First-principles data

* hydroxylated anatase TiO2(001), with 4.7 terminal OH per nm², C atom (in C2H3O2; bonded to 2 O and C) of the adsorbed product of the step OH* + AcOH → OAc* + H2O, coverage 0.78 per nm²: r2SCAN+rVV10 (remark: the real surface's full reconstruction is left out; the product may have lower forms) shortest C–O bond 1.23 Å, C-O bond length (max) 1.31 Å, C–C bond length 1.49 Å, height h above the top non-H atom of the adsorbate-free slab 1.0 Å